Calculated properties

Crystal & Case & Functional & Largest angle subtended at Nb by two F atoms [deg] \\
\hline
gaseous NbEtF4 & name: ethyltetrafluoroniobium & ωB97X-D3(BJ) & 171 \\